Calculated properties

PET-OMAD-S (machine-learned potential) gives monoclinic Ag3AuHg4I4Te4 [Pm, No. 6] a formation energy of -0.19 eV/atom.
LDA predicts that InGaAlN3 [P21] has a formation energy of -0.91 eV/atom.
GGA-PBE predicts that MgCd2ZnTe4 [I-4] has a formation energy of -0.56 eV/atom.
LDA gives cubic BaO3Ti [Pm-3m, No. 221] a formation energy of -3.51 eV/atom. Experimentally, BaO3Ti (P4mm) has a formation enthalpy of -394.8 kcal/mol.
GGA-PBEsol predicts that trigonal Br9Cs3Sb2 [P-3m1, No. 164] has a formation energy of -1.34 eV/atom.
PW91 predicts that hexagonal HSeY [P-6m2, No. 187] has a formation energy of -1.48 eV/atom.
r²SCAN gives monoclinic AlB2N6Sc3 [Cm, No. 8] (remark: doubtful: it includes the strain energy of another functional's geometry) a formation energy of -1.33 eV/atom.
GGA-PBEsol gives Fe2Co2PtNi7 [Pmm2] a formation energy of -0.06 eV/atom.
PET-OMat-S (machine-learned potential) predicts that orthorhombic BiFeI [Pmn21, No. 31] has a formation energy of 0.16 eV/atom.
LDA predicts that tetragonal Ga2In3P5 [I-4m2, No. 119] has a formation energy of -0.28 eV/atom.
GGA-PBE predicts that cubic O3TeZn4 [P-43m, No. 215] has a formation energy of -0.94 eV/atom.
revTPSS gives a two-dimensional structure of MoS4Se2W2 a formation energy of -0.78 eV/atom.
GGA-PBE predicts that hexagonal AsS3SbY4 [P-6m2, No. 187] has a formation energy of -1.59 eV/atom.
PET-OMAD-S+D3(BJ) (machine-learned potential) predicts that rhombohedral AsI3 [R-3, No. 148] has a formation energy of -0.58 eV/atom. As measured, it has a formation enthalpy of -13.7 kcal/mol (298 K).
PET-MAD-S 1.6 (machine-learned potential) gives tetragonal B2C2Lu [P4/mbm, No. 127] a formation energy of -0.54 eV/atom.
RPBE gives SnHf2O6 [C222] a formation energy of -2.51 eV/atom.
rev-vdW-DF2 predicts that a two-dimensional structure of monoclinic Mo2S3Se3W [Cm, No. 8] (1L nanosheet) (remark: doubtful: it includes the strain energy of another functional's geometry) has a formation energy of -0.75 eV/atom.
r²SCAN gives rhombohedral Hg2Mg2S3Se [R3m, No. 160] a formation energy of -0.90 eV/atom.
GGA-PBE predicts that monoclinic Al6As3P2Sb [Cm, No. 8] (remark: doubtful: it includes the strain energy of another functional's geometry) has a formation energy of -0.48 eV/atom.
GGA-PBE gives a two-dimensional structure of S10SeSn4Ta2Te (remark: doubtful: it includes the strain energy of another functional's geometry) a formation energy of -0.52 eV/atom.
MACE-MPA-0 (machine-learned potential) gives tetragonal BiO2Y2 [I4/mmm, No. 139] a formation energy of -2.77 eV/atom.
GGA-PBEsol predicts that trigonal C2GeSi2Sn [P3m1, No. 156] has a formation energy of 0.47 eV/atom.
r²SCAN gives Rh2Cu3Al5 [Cm] (remark: doubtful: it includes the strain energy of another functional's geometry) a formation energy of -0.53 eV/atom.
GGA-PBEsol gives a two-dimensional structure of rhombohedral Br6NiSn [R3, No. 146] (1L nanosheet) (remark: doubtful: it includes the strain energy of another functional's geometry) a formation energy of -0.73 eV/atom.